Simulation summary

Task: estimate the LAK on r2SCAN geometries result for an In atom (bonded to 5 O; 3.69 Å from the defect) at an O vacancy holding two H (charge 0; as two H on metals; the missing O was bonded to 4 In; nearest metals In at 1.9 Å, In at 2.1 Å, In at 2.4 Å, In at 2.6 Å and In at 3.4 Å) in amorphous In-Zn oxide (In:Zn = 2:1) (remark: such values missed their lab check, which had only other elements; a learned potential made the glass).
Answer: ¹¹⁵In nuclear quadrupole coupling constant (C_Q) -193 MHz

Q: What does rev-vdW-DF2 give for the band of the twist of NH2 bonded to Hf and Si (mixed with the rock of NH2 bonded to Hf and Si; Si-N stretch of NH2 bonded to Si; the 2nd highest in wavenumber of 3 such; one mode per cell) at the reacting site after the step N-H* + HfBr4 → N-HfBr3* + HBr on β-Si3N4(0001) covered with NH2 (6.0 nm⁻²) and NH (6.0 nm⁻²) (cell area 1.5 nm²) (remark: not checked against measurements; the product may have lower forms)?
A: The integrated IR absorption intensity per cell, polarised along the surface normal is 8.5 km/mol.

Q: What does r2SCAN+rVV10 give for rocksalt SrO with 1 Sr replaced by Ba in a supercell of 16 formula units (stress-free, space group Im-3m) (remark: not checked against measurements)?
A: The O weight at the valence band maximum (VBM) is 0.88, the Ba weight at the valence band maximum (VBM) is 0.06, the Sr weight at the valence band maximum (VBM) is 0.06, the normalised weight w_Sr at the conduction band edge is 0.93 and the normalised weight w_Ba at the conduction band edge is 0.05.

Q: What does rev-vdW-DF2 give for the reaction Ir(MeCp)(cod)* → Ir(MeCp)* + cod* on Ir(211) precovered with 7.7 O per nm² (1.82 nm² cell, cod: 1,5-cyclooctadiene) (remark: this method missed its lab check on clean surfaces' barriers; DFT didn't follow the whole path)?
A: The energy of the activated complex relative to the reactant in the gas phase is -1.16 eV.

Task: estimate the HISS result for vanadium (V, which isn't a vacancy) on Ga's site in β-Ga2O3 [C2/m] (on the Ga site with 6 O neighbours at a mean 2.00 Å, net spin 1 μB at charge +1 and 2 μB at charge 0).
Answer: configuration coordinate displacement ΔQ for the +1/0 transition 1.46 amu^½ Å and max. atomic displacement, +1/0 0.13 Å

Task: estimate the r2SCAN on HSE06 geometries result for a Mg substitutional on Si next to a Mg substitutional on Si (Mg(Si)–Mg(Si)) in low quartz (silicon(IV) oxide) (charge -1, spin 1/2, about C1 symmetry, nucleus: Mg with 4 O at 1.83 to 2.25 Å, part of the defect, 2.25 Å from the atom with the most spin) (remark: the isotropic part lacks core polarization).
Answer: isotropic part of the ²⁵Mg hyperfine tensor 1.73 MHz and ²⁵Mg axial hyperfine parameter b (A∥ = a + 2b) -0.25 MHz

Q: What does HSE06 on r2SCAN geometries give for an O atom (of a hydroxyl; neighbours Zn at 2.02 Å (which has 4 O), Zn at 2.11 Å (5 O), Ga at 2.23 Å (4 O); H at 0.967 Å; 0.97 Å from the defect) at interstitial H (charge -1; as a hydroxyl; nearest metals Ga at 2.5 Å, Zn at 2.5 Å, Zn at 2.5 Å, Ga at 3.0 Å and Ga at 3.0 Å) in amorphous gallium-zinc oxide (2:1 Ga:Zn) (remark: such values missed their lab check; a learned potential made the glass; metals trap two of the electrons; includes a lasting rearrangement of the glass)?
A: The C_Q (e²qQ/h) of ¹⁷O is -6.97 MHz and the η_Q is 0.57.

Task: estimate the rev-vdW-DF2 result for the saddle-point configuration for an inward N hop at the Cu(110) surface (between the most favorable on-surface site and the most favorable site in the first 2.15 Å below the surface, 1.8 N atoms/nm²).
Answer: ν_⊥(N) (lower of two modes perpendicular to the path, fixed host) 282 1/cm and upper transverse-mode frequency of nitrogen in the rigid-lattice approximation 571 1/cm

Task: estimate the r2SCAN with a full core hole result for an O atom (neighbours Zn at 1.94 Å (which has 4 O), Zn at 1.97 Å (4 O), Zn at 2.00 Å (4 O), In at 2.19 Å (4 O); 3.15 Å from the defect) at an O vacancy (charge 0; the missing O was bonded to 1 In and 3 Zn; nearest metals Zn at 1.6 Å, In at 1.6 Å, Zn at 2.2 Å, Zn at 2.8 Å and In at 3.3 Å) in amorphous indium-zinc oxide (1:2 In:Zn) (broadening = 1 eV, energy calibrated to expt. ZnO peak) (remark: not checked against measurements; a learned potential made the glass; it may ionize in a larger cell).
Answer: O K-edge absorption cross section at the 1st of 3 peaks 1.01 Mb, O K-edge XAS intensity at the top of peak 2 of 3 (as a cross section) 0.82 Mb and O K-edge NEXAFS cross section at the 3rd of 3 maxima 0.81 Mb

Task: estimate the DD-PBE0 on HSE06 geometries result for a Co substitutional on Hf (Co(Hf)) in zircon-type hafnium(IV) silicate (charge +1, spin 3, about C1 symmetry, nucleus: O with 1 Si at 1.64 Å, 1 Co at 1.93 Å and 1 Hf at 2.28 Å, 1.93 Å from the atom with the most spin) (remark: a lower, rearranged state exists; the ground state is unsure).
Answer: ¹⁷O hyperfine coupling (A_xx + A_yy + A_zz)/3 -16.5 MHz, ¹⁷O anisotropic HFCC A_aniso (A∥ = A_iso + 2A_aniso) -1.92 MHz, ¹⁷O quadrupolar coupling constant C_Q -4.13 MHz and ∫(ρ↑ − ρ↓) dV over the atom's Voronoi cell 0.154 electrons

Task: estimate the harmonic transition-state theory on rev-vdW-DF2 result for the reaction MoF6* → MoF5* + F* on Mo(321) precovered with 5.4 Al per nm² (1.11 nm² cell) (remark: this method missed its lab check on clean surfaces' barriers; may be too fast, as any rise to the separated fragments isn't counted).
Answer: log10 of the rate constant of the forward reaction in s⁻¹ at 200 °C 12.7, log10 of the rate constant of the forward reaction in s⁻¹ at 300 °C 12.7, log10 of the rate constant of the forward reaction in s⁻¹ at 400 °C 12.7 and log10 of the reactive sticking coefficient at 300 °C 0.0

Task: estimate the GGA-PBEsol result for the band of the Rh-N stretch of NH2 bonded to N and Rh (mixed with the skeletal bend at NH bonded to N and two Rh; one mode per cell) at the reacting site after the step N2H4 → NHNH2* + H* (N2H4 dissociates at a bond to H) on bare Rh(111) (1.0 nm² cell) (remark: the product may have lower forms).
Answer: ⟨d⟩ of the stretching bonds 2.097 Å